DFT results

crystal, space group, method, remark, result
LiSmS2, R-3m, HSE06 hybrid DFT, 4f levels left out, theoretical minimum direct band gap 3.59 eV
VReCl6, #157, r2SCAN+U, -, maximum magnetic moment on an individual atom 2.23 Bohr magnetons; magnetization 0.00 T
Mg2PtAu3, #123, r2SCAN meta-GGA, -, average volume per atom 16.8 Å³ per atom
NaErTe2, R-3m, r2SCAN+rVV10, -, ΔEf -1.55 eV atom⁻¹
LiRhSi2O6, #15, r2SCAN meta-GGA, -, ΔEf -2.37 eV atom⁻¹
KMo2Cl3F4, #5, r2SCAN meta-GGA, -, maximum magnetic moment on an individual atom 1.25 Bohr magnetons; magnetization 0.00 T; energy gain of the FM state over the most stable alternative spin configuration -156.6 meV per magnetic atom
Sr3Tm4O9, #146, r2SCAN meta-GGA, -, average volume per atom 15.4 Å³ per atom
TlPo2O6, #71, r2SCAN meta-GGA, -, magnetization M 0.00 Bohr magnetons per atom